DFT results

Formula & Symmetry & System & Method & Remark & Result \\
\hline
Hg4SrAs2 & R-3m, no. 166 & - & HSE06 & - & density of states N(E) averaged over approximately EF ± 0.4 eV 0.276 states/eV per atom \\
CaHfSb2 & R-3m & - & vdW-DF & - & density of states N(E) averaged over approximately EF ± 0.4 eV 0.236 states/eV per atom \\
YNi2Sb & P63/mmc, no. 194 & - & LDA (VWN) & - & density of states N(E) averaged over approximately EF ± 0.4 eV 0.664 states/eV per atom \\
HfFeIr2Co2AlGa & P-4m2, no. 115 & 1 + 1 superlattice & PBEsol & - & density of states N(E) averaged over approximately EF ± 0.4 eV 0.675 states/eV per atom; spin polarisation near the Fermi level -36.35 %; maximum local spin moment 2.977 Bohr magnetons \\
CaPtSi & P4/nmm, no. 129 & - & optB88-vdW & - & density of states N(E) averaged over approximately EF ± 0.4 eV 0.578 states/eV per atom \\
NbMoIr2Co4 & C2, no. 5 & 2 + 2 superlattice & PBEsol & - & density of states N(E) averaged over approximately EF ± 0.4 eV 0.842 states/eV per atom; spin polarisation near the Fermi level -0.57 %; maximum local spin moment 0.373 Bohr magnetons \\
YNiPtB2C & Cmme & 1 + 1 superlattice & r²SCAN+rVV10 & - & density of states N(E) averaged over approximately EF ± 0.4 eV 0.356 states/eV per atom \\
ZrTaV2Ge2 & P4mm, no. 99 & - & r2SCAN & - & density of states N(E) averaged over approximately EF ± 0.4 eV 0.440 states/eV per atom \\
Os8AlGa & P4/n & 2 + 2 superlattice & optB86b-vdW & - & density of states N(E) averaged over approximately EF ± 0.4 eV 0.969 states/eV per atom \\
SmScP2 & R-3m & - & PBEsol+SOC & - & density of states N(E) averaged over approximately EF ± 0.4 eV 1.897 states/eV per atom; maximum local spin moment 5.150 Bohr magnetons; maximum magnitude of the site-projected orbital moment 2.156 Bohr magnetons \\
pyrite IrO2 & - & - & MS-PBEl & - & density of states N(E) averaged over approximately EF ± 0.4 eV 0.621 states/eV per atom \\
ScTiAu2 & Pmm2 & 1 + 1 superlattice & PBEsol & - & density of states N(E) averaged over approximately EF ± 0.4 eV 1.051 states/eV per atom; spin polarisation near the Fermi level 13.37 %; modulus of rigidity (Hill average) 32.86 GPa; Young's modulus (Voigt–Reuss–Hill average) 90.82 GPa; highest zone-center phonon frequency of the computed cell 227.9 cm-1; maximum local spin moment 0.417 Bohr magnetons \\
TiNbCoNiCu2 & P3m1, no. 156 & 1 + 1 superlattice & rev-vdW-DF2 & - & density of states N(E) averaged over approximately EF ± 0.4 eV 0.844 states/eV per atom \\
HfTiGe & P4/mbm, no. 127 & 1 + 1 superlattice & r2SCAN & doubtful: the average over energy may be far from the value at the Fermi level itself, and can even change the other way & density of states N(E) averaged over approximately EF ± 0.4 eV 0.474 states/eV per atom \\
VAu2 & C2/m & - & MS-B86bl & - & density of states N(E) averaged over approximately EF ± 0.4 eV 0.765 states/eV per atom \\
Hf4GaSn & P4/mcc & 1 + 1 superlattice & r2SCAN & - & density of states N(E) averaged over approximately EF ± 0.4 eV 0.711 states/eV per atom \\
Zr2V2GeSi & P4mm, no. 99 & - & r2SCAN & - & density of states N(E) averaged over approximately EF ± 0.4 eV 0.479 states/eV per atom \\
2H-TaS2 & P63/mmc & - & HISS & - & density of states N(E) averaged over approximately EF ± 0.4 eV 0.528 states/eV per atom \\
Zr2TaVN2 & P4mm, no. 99 & - & r2SCAN & - & density of states N(E) averaged over approximately EF ± 0.4 eV 0.433 states/eV per atom \\
PtAg3 & Pm-3m, no. 221 & - & LDA & - & density of states N(E) averaged over approximately EF ± 0.4 eV 0.330 states/eV per atom \\
Sr2Pt6BC & P4mm, no. 99 & 1 + 1 superlattice & vdW-DF3-opt1 & - & density of states N(E) averaged over approximately EF ± 0.4 eV 0.282 states/eV per atom \\
BaPt2Cu2Au & Cccm & - & HSE06 & - & density of states N(E) averaged over approximately EF ± 0.4 eV 0.249 states/eV per atom \\
ZrPdPtSiGe & C222 & 2 + 2 superlattice & r2SCAN & - & density of states N(E) averaged over approximately EF ± 0.4 eV 0.502 states/eV per atom \\
ZrTiTa2V4Ge4 & Pmm2, no. 25 & 1 + 1 superlattice & HSE06 & - & density of states N(E) averaged over approximately EF ± 0.4 eV 0.299 states/eV per atom \\
Sr2Mg4CuAu & Amm2, no. 38 & 1 + 1 superlattice & PBEsol & - & density of states N(E) averaged over approximately EF ± 0.4 eV 0.541 states/eV per atom \\
ordered V3Al0.5Ga0.5 & P-4m2, no. 115 & 2 + 2 superlattice & PBEsol & - & density of states N(E) averaged over approximately EF ± 0.4 eV 1.453 states/eV per atom; spin polarisation near the Fermi level -2.91 %; maximum local spin moment 0.146 Bohr magnetons \\
ZrTl6 & Fm-3m, no. 225 & - & PBEsol & - & density of states N(E) averaged over approximately EF ± 0.4 eV 0.527 states/eV per atom \\
TiAg3 & Pmmn, no. 59 & - & r2SCAN & - & density of states N(E) averaged over approximately EF ± 0.4 eV 0.707 states/eV per atom \\
Au6CuPdIn2 & P3m1, no. 156 & 1 + 1 superlattice & r²SCAN-L & - & density of states N(E) averaged over approximately EF ± 0.4 eV 0.351 states/eV per atom \\
MoWPt4Pd4 & P2/m & 1 + 1 superlattice & r2SCAN & - & density of states N(E) averaged over approximately EF ± 0.4 eV 0.732 states/eV per atom \\
CePtSi & I41md, no. 109 & - & r2SCAN & - & density of states N(E) averaged over approximately EF ± 0.4 eV 2.447 states/eV per atom \\
TiIrRhZn & F-43m, no. 216 & - & PBEsol & doubtful: the average over energy may be far from the value at the Fermi level itself, and can even change the other way & density of states N(E) averaged over approximately EF ± 0.4 eV 0.250 states/eV per atom \\